| crystal | symmetry | method | remark | MgHfIr₂–InHfIr₂ mixing energy (Fm3̄m endmembers as reference) [meV atom⁻¹] |
|---|---|---|---|---|
| Mg₂InHf₃Ir₆ | Immm, orthorhombic | LDA | doubtful: it includes the strain energy of another functional's geometry | 18.92 |